Formula  Space group  experimental value  Method  Result
hexagonal NaSrP  #189  -  r²SCAN  density 3.09 g/cm³; energy above competing phases -81 meV/atom; cohesive energy 3.07 eV/atom
hexagonal thorium monoselenide  #194  ThSe (NaCl type, Fm-3m): density = 10.16 g/cm³ (X-ray density, X-ray diffraction)  r²SCAN  density 9.76 g/cm³; energy above competing phases 55 meV/atom; cohesive energy 5.90 eV/atom; states at Fermi level 0.71 per eV per atom
orthorhombic YIrC2  #38  -  GGA-PBEsol  density 9.60 g/cm³; states at Fermi level 0.25 per eV per atom
orthorhombic Rb2ZnS2  #72  -  r2SCAN+rVV10  density 3.54 g/cm³; energy above competing phases -49 meV/atom; cohesive energy 3.16 eV/atom
tetragonal CaRuRhP2  #129  -  GGA-PBE  density 6.30 g/cm³; cohesive energy 5.21 eV/atom; states at Fermi level 0.69 per eV per atom
KBe2Br3Cl2  C2  -  r2SCAN+rVV10  density 3.03 g/cm³; energy above competing phases 7 meV/atom; cohesive energy 3.55 eV/atom
rhombohedral SrCaNCl  #160  -  r²SCAN  density 3.52 g/cm³; energy above competing phases 17 meV/atom; cohesive energy 4.23 eV/atom
orthorhombic NaCdSb  #62  -  r2SCAN+rVV10  density 5.39 g/cm³; cohesive energy 2.18 eV/atom